Computed values

Within PBE, B2 TiZn (Pm-3m) (remark: without LO-TO splitting) is found to have a highest optical phonon frequency at Γ of 221 cm⁻¹.
hexagonal Ag1 O2 Y1 (P-6m2) (started as P-6m2) was studied in MACE-MPA-0 (machine-learned potential) (remark: without LO-TO splitting), where its highest optical phonon frequency at Γ equals 396 cm⁻¹.
Within PET-OMAD-S (machine-learned potential), monoclinic Co2 O4 Pt1 Sn1 (C2/m) (remark: without LO-TO splitting) is found to have a highest optical phonon frequency at Γ of 622 cm⁻¹.
hexagonal ordered GaTe0.5Se0.5 (P-6m2) (at 1 GPa) was studied in PET-OMat-S+D3(BJ) (machine-learned potential) (remark: without LO-TO splitting), where its highest optical phonon frequency at Γ equals 293 cm⁻¹.
Within PET-OMat-S (machine-learned potential), hexagonal As1 Br2 Rb1 Sr2 (P-6m2) (remark: without LO-TO splitting) is found to have a highest optical phonon frequency at Γ of 178 cm⁻¹.
Within r2SCAN, hcp Co (+3.6% biaxial strain in the (0001) plane) (remark: doubtful: the result may have an error that comes from the set-up or the analysis; without LO-TO splitting) is found to have a highest optical phonon frequency at Γ of 119 cm⁻¹.
CdHg2Te3 (P3m1) was studied in SevenNet-0+D3(BJ) (machine-learned potential) (remark: without LO-TO splitting), where its highest optical phonon frequency at Γ equals 147 cm⁻¹.
Within PBE, tetragonal Al2 Co1 (I4/mmm) (remark: without LO-TO splitting) is found to have a highest optical phonon frequency at Γ of 453 cm⁻¹.